DFT results

[DFT-r2SCAN] (10-11) V2GaC surface [P63/mmc, No. 194], terminated by half a plane of C, with Ga beneath: γ_surf = 2.42 J/m²
[DFT-r2SCAN] CaPbO3 [Pnma], (001) surface, ending in 2 O over O: γ_surf = 1.14 J/m²